Calculated properties

In₃GaTeSeS₂ (Pm), 2 + 2 superlattice by DFT-PBEsol => electron effective mass m* 0.47 m0